ordered GaTe$_{0.5}$Se$_{0.5}$ [No. 57] by PBE -> density 5.431 g/cc, mean NN distance 2.718 Å, cell length a 7.994 Å, unit-cell edge length b 8.101 Å, unit-cell edge length c 6.534 Å
CsTaS3 [P63mc], +2% biaxial strain in the (0001) plane, other dimensions held by PBEsol -> calculated band gap 0.34 eV
InAl$_2$Sb$_2$As [No. 156] by PET-OMat-S (machine-learned potential) -> single-crystal elastic constant C44 23.52 GPa
thallium gallium telluride (TlGaTe$_2$) [No. 140], -4.5% uniaxial strain along [001] by LDA -> strain energy 12.30 meV/atom, uniaxial stress σ (positive in tension) -3.031 GPa
2H-tungsten ditelluride [No. 194] by PBEsol0 -> calculated minimum direct band gap 2.190 eV
WGa2B2 [Imm2] by PBE -> V/N 12.9 Å³ per atom
CaMnAsBr [No. 25] by PBEsol (remark: not the ground state) -> V/N 23.5 Å³ per atom
MgCdZn2O4 [P4mm] by LDA (remark: doubtful: it includes the strain energy of another functional's geometry) -> enthalpy of formation -1.35 eV atom⁻¹